Simulation summary

When a two-dimensional structure of trigonal WSeTe in #164 (1L) is calculated with r2SCAN, the calculated direct gap Eg,dir is 1.519 eV. We ran PET-MAD-S 1.6 (machine-learned potential) on monoclinic ordered PbS0.5Se0.25Te0.25 in #8 and found that its VRH shear modulus G is 23.06 GPa, its VRH Young's modulus is 59.38 GPa and its polycrystalline Poisson's ratio ν (Hill average) is 0.287. We ran PBE on orthorhombic Ti2TaHfGe4Si4 in #21 (remark: doubtful: it includes the strain energy of another functional's geometry) and found that its ΔEf is -0.41 eV atom⁻¹. When the (110) surface of cristobalite-like GeSe2 in I-42d (6.1 Å film) is calculated with PBEsol, the surface energy σ is 0.48 J m-2. When the (100) facet of tetragonal ZrGeTe in #129 (11.6 Å thick film) is calculated with PBEsol, the work function is 4.20 eV. When FeScInS4 in Imma is calculated with PBE, the ρ_calc is 3.847 g/cm3, the average nearest-neighbor distance is 2.413 angstrom, the lattice constant a is 7.423 angstrom, the unit cell dimension b is 7.515 angstrom, the lattice parameter c is 10.64 angstrom and the average distance between In and its 6 nearest neighbours is 2.652 angstrom. We ran PBEsol on the (010) surface of β-Ag2Te in P21/c (4.4 Å film) and found that its calculated energy band gap is 0.26 eV. Experimentally, bulk Ag2Te (α, monoclinic, P21/c) has a band gap of 0.1 eV. When the (100) facet of monoclinic Sn2Pb2Ga in #13 (6.1 Å thick film) is calculated with LDA (remark: doubtful: it includes the strain energy of another functional's geometry), the surface energy σ is 0.48 J m-2. We ran WC on a (0001)-cut slab of La (approximately 9 Å thick) and found that its work function is 2.32 eV. When Sn substituting for Bi in Li2NbBiO6 in R-3 (1 in 4) is calculated with RPBE (remark: doubtful: it includes the strain energy of another functional's geometry), the substitution energy E_sub is -1.08 eV. We ran r2SCAN on a cadmium atom occupying an aluminum lattice site (CdAl) (site 2 of 2) in rhombohedral Al4C3 (1/16 substitution) and found that its lattice constant a is 3.351 angstrom, its lattice parameter c is 25.35 angstrom, its ⟨dNN⟩ (dopant site, 4-fold coordination) is 2.313 angstrom and its volumetric strain based on volume per atom is 2.715 %. When the (0001) surface of corundum-type V2O3 in R-3c (9.6 Å film) is calculated with PBE, the net magnetization is 0.61 Bohr magnetons per atom. We ran HSE06@PBE on a sheet of Sb4SSe2Te3 and found that its calculated maximum bandgap in the neighbourhood of the Fermi energy is 1.056 eV and its calculated ε(lowest unoccupied) − ε(highest occupied) is 1.056 eV. When the (001) facet of tetragonal ScLiO2 in #92 (9.9 Å thick film) is calculated with PBEsol, the E_vac − E_VBM is 5.06 eV. When the (010) surface of Sr2ZnWO6 in P21/c (5.6 Å film) is calculated with CHGNet 0.3.0 (machine-learned potential), the surface energy σ is 0.75 J m-2. When rhombohedral ordered Cd0.5Hg0.5Te0.125S0.375Se0.5 in #160 is calculated with Stillinger-Weber (force field), the incompressibility is 54 GPa.